Simulation summary

Crystal & Space group & System & Method & E$_b$ of the most loosely bound Na atom [eV] & Voltage to remove the most loosely bound sodium atom [V] & Decrease in cell volume on removing the least strongly bound Na atom [Å3] & Change in total magnetic moment of the cell on removing one Na atom [μ_B] & Potential at which sodium deinsertion begins [V] \\
\hline
B3 Na3 O16 Si5 & P6$_3$ & element: Na & r²SCAN & 5.38 & 5.38 & -2.4 & 1 & 5.38 \\